Computed values

According to HSE06 hybrid DFT, a TaMoSi(10-10) slab in P-62m (film thickness 11.9 Å) has a workfunction of 4.44 eV.
According to r2SCAN meta-GGA, P(N) in TiTaN in P3m1 (1 out of 9) has an a of 3.068 Å, a cell parameter along the c axis of 4.870 Å, a mean dopant–neighbour distance over the 6 closest atoms of 2.294 Å and a relative variation of the volume per atom of 3.460 %.
According to HSE06 hybrid DFT, V₆MnIn in Pm-3 has a N(E) within ~0.4 eV of EF of 0.712 states/eV per atom.
At the DFT-LDA level, the (11-20) surface of InSbO3 in R3m (8.9 Å film) (remark: doubtful: it includes the strain energy of another functional's geometry) shows a surface formation energy of 1.04 J/m².
According to DSH, Ga substituting for In (5-fold site) in Cd3In2O6 in R3m (1 in 6) has a calculated widest DOS gap near the Fermi level EF of 2.120 eV and a calculated energy separation between the highest filled and lowest empty states of 2.120 eV.
According to HSE06 hybrid DFT, Br(S) in Cu₂InAlSSe₃ in P1 (1 out of 4) has a calculated widest DOS gap near the Fermi level EF of 1.195 eV and a calculated energy separation between the highest filled and lowest empty states of 0.000 eV.
According to DFT (PBEsol), a Ni₈ZnSi₂(001) slab in Immm (film thickness 15.8 Å) has a surface formation energy of 2.57 J/m².
At the r2SCAN meta-GGA level, HfNb2Mo3 in P4/mmm shows a N(E) within ~0.4 eV of EF of 1.015 states/eV per atom.